First-principles data

Au2ZnAl2 (P-3m1), (0001) surface by r2SCAN meta-GGA => work function 4.26 eV
Fe3GaGe2(10-10) (P6/mmm) by r2SCAN meta-GGA => work function 4.53 eV
Tl2Cu2SnTe4(112) (Ibam) by r²SCAN+rVV10 => work function 4.74 eV
Zr5Te4(210) (I4/m) by r2SCAN meta-GGA => work function 3.51 eV
Ca2LaSi4(001) (Immm) by r2SCAN meta-GGA => work function 1.91 eV
Mo3Pd2N(310) (P4_132) by r2SCAN meta-GGA => work function 4.52 eV
Sr2Au3Bi(110) (Fmmm) by r2SCAN meta-GGA => work function 3.50 eV
Cu2BS3(110) (Cmc2_1) by r2SCAN meta-GGA => work function 5.93 eV
Zr4Zn2O(110) (P4/mmm) by r2SCAN meta-GGA => work function 3.68 eV
fluorite-type PtGa2(111) by r2SCAN meta-GGA => work function 4.33 eV
Sn4SbTe3(12-38) (R-3m) by r²SCAN+rVV10 => work function 4.51 eV
HfTe4 (P4/mcc), (210) surface by r2SCAN meta-GGA => work function 4.62 eV
ErFe6Ge6(11-20) (P6/mmm) by r2SCAN meta-GGA => work function 4.02 eV
Y2NiIn2Sn4(151) (Cmmm), spin polarisation off by r2SCAN meta-GGA => work function 4.01 eV
Sc6SeS5(10-1) (C2/m) by r2SCAN meta-GGA => work function 2.72 eV
Y2Zr3Si4(103) (P4_12_12) by r2SCAN meta-GGA => work function 3.54 eV
Hg2In2Te(0001) (R-3m) by r²SCAN+rVV10 => work function 3.96 eV
Rh2TaGa (Fm-3m), (211) surface by DFT (PBEsol) => work function 4.32 eV
Au2Cd3(10-10) (P-3m1) by r2SCAN meta-GGA => work function 4.03 eV
Y4Mg3Ir2 (P2/m), (20-1) surface by r2SCAN meta-GGA => work function 2.85 eV
Tm4ZrN5(31-2) (C2/m) by r2SCAN meta-GGA => work function 1.97 eV
PrNi2As2 (P4/nmm), (111) surface, no spin by r2SCAN meta-GGA => work function 4.10 eV
RhSbAs(100) (P2_1/c) by r²SCAN+rVV10 => work function 4.95 eV
Pb2Se3(11-21) (P-3m1) by r²SCAN+rVV10 => work function 4.71 eV